PBE+D3 predicts that hexagonal magnesium telluride (101̄0) (P6₃mc) (4.0 Å film) has an ionisation energy of 5.73 eV.

revPBE predicts that trigonal ordered Mg₀.₇₅Zn₀.₂₅O (112̄0) (P3m1) (8.0 Å film) has an ionisation energy of 4.89 eV.

HSE06@PBE gives orthorhombic ordered Ga₀.₅Al₀.₅As (100) (Pmn2₁) (12.2 Å film) an ionisation energy of 5.52 eV.

DFT (PBEsol) predicts that hexagonal NaSnP (112̄0) (P6₃mc) (7.9 Å film) has an ionisation energy of 3.45 eV.

HSE06 hybrid DFT gives a sheet of aluminum nitride an ionisation energy of 6.05 eV.

r2SCAN meta-GGA gives a sheet of InSbSeSTe (remark: doubtful) an ionisation energy of 5.98 eV.

PBE+D3(BJ) predicts that the (100) surface of AlGa2N3 (Imm2) (4.7 Å film) has an ionisation energy of 5.32 eV.

DFT (PBE) gives the (110) surface of LaSO (Cmce) (5.4 Å film) an ionisation energy of 3.84 eV.

HSE03 gives a sheet of trigonal ordered PtSe₀.₂₅S₁.₇₅ (P3m1) (1 layer) (remark: doubtful) an ionisation energy of 6.74 eV.

HSE06@PBE gives a sheet of trigonal MoSeTe (P3̄m1) (1 layer) (remark: doubtful) an ionisation energy of 5.60 eV.

DFT (PBEsol) predicts that the (001) surface of ScTaO4 (C2/m) (13.0 Å film) has an ionisation energy of 6.75 eV.

r2SCAN meta-GGA gives wurtzite indium(III) arsenide (101̄0) (P6₃mc) (11.2 Å film) an ionisation energy of 5.10 eV. In the lab, InAs (F-43m) shows an ionisation energy of 5.31 eV (photothreshold).

DFT (PBE) predicts that orthorhombic Ge₅Si (100) (Imm2) (8.1 Å film, hydrogen-capped) has an ionisation energy of 4.54 eV.

HSE06 hybrid DFT predicts that rutile stannic oxide (001) (8.1 Å film) has an ionisation energy of 7.64 eV. Experimentally, SnO2 (P42/mnm) has an ionisation energy of 7.9 eV.

DFT (PBEsol) predicts that rhombohedral ordered Sn₀.₂₅Si₀.₇₅ (112̄0) (R3m) (8.1 Å film, hydrogen-capped) has an ionisation energy of 4.67 eV.

HSE06@PBE gives the (001) surface of rock-salt PbTe (Fm-3m) (16.4 Å film) an ionisation energy of 4.85 eV. Experiment gives PbTe (Fm-3m) an ionisation energy of 5 eV (photoemission threshold).